Q: What does r2SCAN + harmonic transition-state theory give for an N vacancy near the interface of pseudomorphic Al0.25Ga0.75N on GaN(0001) (3.5 Å into the Al0.25Ga0.75N from interface 1, the Ga face, (0001), of GaN against Al0.25Ga0.75N, total charge +2, reaction: H in the N vacancy → the vacancy + H on a nearby anion) (remark: one path at one site in one model; only H's modes are counted; no tunnelling; not checked against measurements)?
A: The hydrogen/deuterium rate ratio of the forward reaction at 125 °C is 1.2, the hydrogen/deuterium rate ratio of the forward reaction at 400 °C is 1.3, the H/D KIE for the reverse step at 125 °C is 4.1 and the H/D KIE for the reverse step at 400 °C is 2.4.

Task: estimate the r2SCAN + harmonic transition-state theory result for an O vacancy near the interface of SiO2 deposited on the polar faces of Al0.25Ga0.75N (1.1 Å into the amorphous SiO2 from interface 2, the N face, (000-1), of Al0.25Ga0.75N against SiO2, total charge 0, reaction: Si-Si + H2 → Si-H + H-Si) (remark: one path at one site in one model; only H's modes are counted; no tunnelling; not checked against measurements).
Answer: hydrogen/deuterium rate ratio of the forward reaction at 125 °C 1.7, hydrogen/deuterium rate ratio of the forward reaction at 400 °C 1.9, H/D KIE for the reverse step at 125 °C 3.0 and H/D KIE for the reverse step at 400 °C 2.1